First-principles data

At the DFT (PBE) level, hexagonal tungsten trioxide (P6/mmm) (remark: doubtful: it includes the strain energy of another functional's geometry) shows an energy relative to the P21/c structure of 38.18 meV/atom. At the PW91 level, HfO2 (P42/nmc) (remark: doubtful: it includes the strain energy of another functional's geometry) shows an energy relative to the P21/c structure of 48.73 meV/atom. According to DFT (PBEsol), cubic Sr₂CaWO₆ has an energy relative to the P21/c structure of 76.62 meV/atom. At the MACE-MPA-0 (machine-learned potential) level, bismuth oxide (Bi₂O₃) (P3̄m1) shows an energy relative to the P21/c structure of 55.75 meV/atom. According to r2SCAN meta-GGA, zirconium disulfide (ZrS₂) (Pca2₁) (remark: doubtful: it includes the strain energy of another functional's geometry) has an energy relative to the P21/c structure of 42.54 meV/atom. According to revPBE, zinc germanium nitride (ZnGeN₂) (P3m1) (remark: doubtful: it includes the strain energy of another functional's geometry) has an energy relative to the P21/c structure of 129.1 meV/atom. At the DFT (PBE) level, cubic zirconia (Fm3̄m) (remark: doubtful: it includes the strain energy of another functional's geometry) shows an energy relative to the P21/c structure of 72.10 meV/atom. At the DFT-LDA level, 1T-zirconium diselenide (P3̄m1) (remark: doubtful: it includes the strain energy of another functional's geometry) shows an energy relative to the P21/c structure of -47.49 meV/atom. At the r2SCAN+rVV10 level, NaSb (P6₃/mmc) (from an initial WZ structure) (remark: doubtful: it includes the strain energy of another functional's geometry) shows an energy relative to the P21/c structure of 733.5 meV/atom. According to optB88-vdW, molybdenum trioxide-II (P2₁/m) (remark: doubtful: it includes the strain energy of another functional's geometry) has an energy relative to the P21/c structure of 27.64 meV/atom. At the DFT (PBEsol) level, titanium dioxide (TiO₂) (P4₂/nmc) shows an energy relative to the P21/c structure of 90.66 meV/atom. According to PET-OMat-S (machine-learned potential), Na3YCl6 (Fm-3m) has an energy relative to the P21/c structure of 137.8 meV/atom.